Simulation summary

formula; symmetry; system; theory; result
B19 MoRh; -; (001) face; the study of adsorption in BEEF-vdW (on RPBE's structures); "Bayesian error estimate σ for the adsorption energy of oxygen (BEEF-vdW) 0.15 eV; Bayesian error estimate σ for the adsorption energy of nitrogen (BEEF-vdW) 0.28 eV; BEEF-vdW ensemble uncertainty in the adsorption energy difference between N and O 0.28 eV"
Al2CTa3; P4132, cubic; (110) face; the study of adsorption in BEEF-vdW (on RPBE's structures); Bayesian error estimate σ for the adsorption energy of oxygen (BEEF-vdW) 0.23 eV
LaSb; P4/mmm, tetragonal; (112) face; the study of adsorption in BEEF-vdW (on RPBE's structures); Bayesian error estimate σ for the adsorption energy of oxygen (BEEF-vdW) 0.53 eV
BCo2; I4/mcm, tetragonal; (211) face; the study of adsorption in BEEF-vdW (on RPBE's structures); Bayesian error estimate σ for the adsorption energy of oxygen (BEEF-vdW) 0.22 eV
ErPPd; Pnma, orthorhombic; (210) face; the study of adsorption in BEEF-vdW (on RPBE's structures); "Bayesian error estimate σ for the adsorption energy of oxygen (BEEF-vdW) 0.22 eV; BEEF-vdW ensemble standard deviation of the OOH adsorption energy 0.35 eV; BEEF-vdW ensemble uncertainty in the adsorption energy difference between O and OOH 0.24 eV"
AsCuSiZr; P4/nmm, tetragonal; (102) face, slab: large; the study of adsorption in BEEF-vdW (on RPBE's structures); Bayesian error estimate σ for the adsorption energy of oxygen (BEEF-vdW) 0.20 eV
trigonal Ge2Sr; -; (01-11) face; the study of adsorption in BEEF-vdW (on RPBE's structures); "Bayesian error estimate σ for the adsorption energy of oxygen (BEEF-vdW) 0.31 eV; BEEF-vdW ensemble standard deviation of the OOH adsorption energy 0.40 eV; BEEF-vdW ensemble uncertainty in the adsorption energy difference between O and OOH 0.19 eV"
La2MoN3; Immm; (001) surface; the study of adsorption in BEEF-vdW (on RPBE's structures); Bayesian error estimate σ for the adsorption energy of oxygen (BEEF-vdW) 0.30 eV
Sc4Si2N; Pbam; (111) surface, slab: large; the study of adsorption in BEEF-vdW (on RPBE's structures); Bayesian error estimate σ for the adsorption energy of oxygen (BEEF-vdW) 0.47 eV
Hf3PbN; Pm-3m; (100) surface, slab: large; the study of adsorption in BEEF-vdW (on RPBE's structures); Bayesian error estimate σ for the adsorption energy of oxygen (BEEF-vdW) 0.34 eV
AgTc2Zr3; P4/mmm, tetragonal; (001) face; the study of adsorption in BEEF-vdW (on RPBE's structures); Bayesian error estimate σ for the adsorption energy of oxygen (BEEF-vdW) 0.32 eV
B6Co21Zr2; Fm-3m, cubic; (111) face; the study of adsorption in BEEF-vdW (on RPBE's structures); Bayesian error estimate σ for the adsorption energy of oxygen (BEEF-vdW) 0.21 eV